Calculations on polar orthorhombic (Pca21) Hf0.5Zr0.5O2 with S on 3.12% of the anion sites (zero external stress, one Hf16Zr16O62S2 SQS supercell, one domain, index 1 for the long axis and 3 for the polar axis, pointing along P relative to fluorite) with DFT-r2SCAN (remark: not checked against measurements) yield an elastic constant C44 of 78 GPa, an elastic constant C55 of 88 GPa and an elastic constant C66 of 126 GPa.

Calculations on polar orthorhombic (Pca21) ZrO2 ((111) film at -1% biaxial strain, single domain, axis 1 the long one and 3 along the polarization as counted from fluorite) with DFT (LDA) (remark: not checked against measurements) yield an elastic constant C44 of 89 GPa, an elastic constant C55 of 99 GPa and an elastic constant C66 of 137 GPa.

Calculations on polar orthorhombic (Pca21) ZrO2 with Ca on 3.12% of the cation sites and compensating vacancies on 1.56% of the O sites (zero external stress, one Zr31CaO63 SQS supercell, one domain, index 1 for the long axis and 3 for the polar axis, pointing along P relative to fluorite) with DFT-r2SCAN (remark: not checked against measurements) yield an elastic constant C44 of 81 GPa, an elastic constant C55 of 75 GPa and an elastic constant C66 of 109 GPa.

Calculations on polar orthorhombic ZrO2 (space group 29) with a cation-site Ti fraction of 3.12% (zero external stress, one Zr31TiO64 SQS supercell, one domain, index 1 for the long axis and 3 for the polar axis, pointing along P relative to fluorite) with DFT (LDA) (remark: not checked against measurements) yield an elastic constant C44 of 86 GPa, an elastic constant C55 of 91 GPa and an elastic constant C66 of 130 GPa.

Calculations on polar orthorhombic (Pca21) HfO2 with Ce on 37.5% of the cation sites (stress-free, one quasi-random Hf20Ce12O64 cell, single domain, axis 1 the long one and 3 along the polarization as counted from fluorite) with r²SCAN+rVV10 (remark: not checked against measurements; the polar phase is strongly distorted) yield an elastic constant C44 of 69 GPa, an elastic constant C55 of 56 GPa and an elastic constant C66 of 82 GPa.

With DFT (LDA), we obtain for polar orthorhombic (Pca21) ZrO2 with Ti on 12.5% of the cation sites ((111) film at 0% biaxial strain, one quasi-random Zr28Ti4O64 cell, single domain, axis 1 the long one and 3 along the polarization as counted from fluorite) (remark: not checked against measurements) an elastic constant C44 of 82 GPa, an elastic constant C55 of 84 GPa and an elastic constant C66 of 125 GPa.

Calculations on polar orthorhombic (Pca21) Hf0.5Zr0.5O2 with Y on 12.5% of the cation sites and compensating vacancies on 3.12% of the O sites ((111) thin film under -2% epitaxial strain, equal biaxial, one Hf14Zr14Y4O62 SQS supercell, single-domain, Cartesian 1 along the longest lattice vector of the polar cell, 3 along +P with fluorite as the zero of polarization) with r²SCAN+rVV10 (remark: not checked against measurements) yield an elastic constant C44 of 77 GPa, an elastic constant C55 of 74 GPa and an elastic constant C66 of 103 GPa.

With DFT-PBEsol, we obtain for cation–anion codoped Pca2₁ HfO2 (Ta on 6.25% of cation sites, N on 3.12% of anion sites) (zero external stress, one Hf30Ta2O62N2 SQS supercell, one domain, index 1 for the long axis and 3 for the polar axis, pointing along P relative to fluorite) (remark: not checked against measurements) an elastic constant C44 of 91 GPa, an elastic constant C55 of 92 GPa and an elastic constant C66 of 132 GPa.

Calculations on polar orthorhombic (Pca21) HfO2 with Pb on 6.25% of the cation sites and compensating vacancies on 3.12% of the O sites (zero external stress, one Hf30Pb2O62 SQS supercell, one domain, index 1 for the long axis and 3 for the polar axis, pointing along P relative to fluorite) with DFT-r2SCAN (remark: not checked against measurements) yield an elastic constant C44 of 90 GPa, an elastic constant C55 of 82 GPa and an elastic constant C66 of 111 GPa.

Calculations on polar orthorhombic (Pca21) Hf0.5Zr0.5O2 with Sr on 6.25% of the cation sites and compensating vacancies on 3.12% of the O sites (stress-free, one quasi-random Hf15Zr15Sr2O62 cell, single domain, axis 1 the long one and 3 along the polarization as counted from fluorite) with DFT (LDA) (remark: not checked against measurements) yield an elastic constant C44 of 85 GPa, an elastic constant C55 of 80 GPa and an elastic constant C66 of 108 GPa.

Calculations on polar orthorhombic ZrO2 (space group 29) with a cation-site Sn fraction of 3.12% (zero external stress, one Zr31SnO64 SQS supercell, one domain, index 1 for the long axis and 3 for the polar axis, pointing along P relative to fluorite) with r²SCAN+rVV10 (remark: not checked against measurements) yield an elastic constant C44 of 88 GPa, an elastic constant C55 of 86 GPa and an elastic constant C66 of 125 GPa.

Calculations on polar orthorhombic ZrO2 (space group 29) with a cation-site Ti fraction of 12.5% (zero external stress, one Zr28Ti4O64 SQS supercell, one domain, index 1 for the long axis and 3 for the polar axis, pointing along P relative to fluorite) with DFT-PBEsol (remark: not checked against measurements) yield an elastic constant C44 of 74 GPa, an elastic constant C55 of 68 GPa and an elastic constant C66 of 110 GPa.

With r²SCAN+rVV10, we obtain for polar orthorhombic (Pca21) Hf0.5Zr0.5O2 with Y on 6.25% of the cation sites and Ta on 6.25% of the cation sites (stress-free, one quasi-random Hf14Zr14Y2Ta2O64 cell, single domain, axis 1 the long one and 3 along the polarization as counted from fluorite) (remark: not checked against measurements) an elastic constant C44 of 90 GPa, an elastic constant C55 of 91 GPa and an elastic constant C66 of 130 GPa.

With r²SCAN+rVV10, we obtain for polar orthorhombic (Pca21) Hf0.5Zr0.5O2 with La on 6.25% of the cation sites and compensating vacancies on 1.56% of the O sites ((111) thin film under -2% epitaxial strain, equal biaxial, one Hf15Zr15La2O63 SQS supercell, single-domain, Cartesian 1 along the longest lattice vector of the polar cell, 3 along +P with fluorite as the zero of polarization) (remark: not checked against measurements) an elastic constant C44 of 88 GPa, an elastic constant C55 of 72 GPa and an elastic constant C66 of 109 GPa.

Calculations on polar orthorhombic ZrO2 (space group 29) with a cation-site C fraction of 6.25% (zero external stress, one Zr30C2O64 SQS supercell, one domain, index 1 for the long axis and 3 for the polar axis, pointing along P relative to fluorite) with r²SCAN+rVV10 (remark: not checked against measurements) yield an elastic constant C44 of 74 GPa, an elastic constant C55 of 72 GPa and an elastic constant C66 of 102 GPa.

With DFT-r2SCAN, we obtain for polar orthorhombic (Pca21) ZrO2 with Ga on 6.25% of the cation sites and compensating vacancies on 1.56% of the O sites ((111) thin film under 0% epitaxial strain, equal biaxial, one Zr30Ga2O63 SQS supercell, single-domain, Cartesian 1 along the longest lattice vector of the polar cell, 3 along +P with fluorite as the zero of polarization) (remark: not checked against measurements) an elastic constant C44 of 70 GPa, an elastic constant C55 of 54 GPa and an elastic constant C66 of 91 GPa.

Calculations on O-deficient orthorhombic Pca2_1 Hf0.5Zr0.5O2 with uncompensated vacancies on 3.12% of the O sites ((111) thin film under -2% epitaxial strain, equal biaxial, one Hf16Zr16O62 SQS supercell, single-domain, Cartesian 1 along the longest lattice vector of the polar cell, 3 along +P with fluorite as the zero of polarization) with DFT (LDA) (remark: not checked against measurements) yield an elastic constant C44 of 94 GPa, an elastic constant C55 of 107 GPa and an elastic constant C66 of 146 GPa.

Calculations on Hf0.5Zr0.5O2, polar orthorhombic phase (Pca21) ((011) thin film under 0% epitaxial strain, equal biaxial, one Hf16Zr16O64 SQS supercell, single-domain, Cartesian 1 along the longest lattice vector of the polar cell, 3 along +P with fluorite as the zero of polarization) with DFT-PBEsol (remark: not checked against measurements) yield an elastic constant C44 of 87 GPa, an elastic constant C55 of 89 GPa and an elastic constant C66 of 128 GPa.

With DFT-HSE06, we obtain for Pca2₁ ZrO2 with Ge on 3.12% and Ti on 3.12% of the cation sites (zero external stress, one Zr30GeTiO64 SQS supercell, one domain, index 1 for the long axis and 3 for the polar axis, pointing along P relative to fluorite) (remark: not checked against measurements) an elastic constant C44 of 81 GPa, an elastic constant C55 of 58 GPa and an elastic constant C66 of 102 GPa.

Calculations on layered Y-doped Pca2₁ ZrO2, Y on 6.25% of cation sites filling adjacent cation planes ⊥ b in turn, with compensating vacancies on 1.56% of O sites (fully relaxed Zr30Y2O63 supercell, single-domain, x_1 along the long axis and x_3 along P, with P referenced to fluorite) with DFT-r2SCAN (remark: not checked against measurements) yield an elastic constant C44 of 80 GPa, an elastic constant C55 of 70 GPa and an elastic constant C66 of 107 GPa.

With DFT-r2SCAN, we obtain for polar orthorhombic ZrO2 (space group 29) with a cation-site Ge fraction of 6.25% ((001) thin film under -1% epitaxial strain, equal biaxial, one Zr30Ge2O64 SQS supercell, single-domain, Cartesian 1 along the longest lattice vector of the polar cell, 3 along +P with fluorite as the zero of polarization) (remark: not checked against measurements) an elastic constant C44 of 81 GPa, an elastic constant C55 of 66 GPa and an elastic constant C66 of 109 GPa.

Calculations on polar orthorhombic (Pca21) ZrO2 with Cr on 18.8% of the cation sites and compensating vacancies on 4.69% of the O sites (stress-free, one quasi-random Zr26Cr6O61 cell, single domain, axis 1 the long one and 3 along the polarization as counted from fluorite) with DFT-r2SCAN (remark: not checked against measurements; the polar phase is strongly distorted) yield an elastic constant C44 of 73 GPa, an elastic constant C55 of 40 GPa and an elastic constant C66 of 83 GPa.

Calculations on polar orthorhombic (Pca21) Hf0.5Zr0.5O2 with Sm on 18.8% of the cation sites and compensating vacancies on 4.69% of the O sites (zero external stress, one Hf13Zr13Sm6O61 SQS supercell, one domain, index 1 for the long axis and 3 for the polar axis, pointing along P relative to fluorite) with r²SCAN+rVV10 (remark: not checked against measurements; the polar phase is strongly distorted; a more distorted form of the stress-free polar phase is lower) yield an elastic constant C44 of 61 GPa, an elastic constant C55 of 64 GPa and an elastic constant C66 of 77 GPa.

With DFT-PBEsol, we obtain for polar orthorhombic (Pca21) ZrO2 with Y on 6.25% of the cation sites, compensating vacancies on 1.56% of the O sites and uncompensated vacancies on 3.12% of the O sites (stress-free, one quasi-random Zr30Y2O61 cell, single domain, axis 1 the long one and 3 along the polarization as counted from fluorite) (remark: not checked against measurements) an elastic constant C44 of 75 GPa, an elastic constant C55 of 75 GPa and an elastic constant C66 of 102 GPa.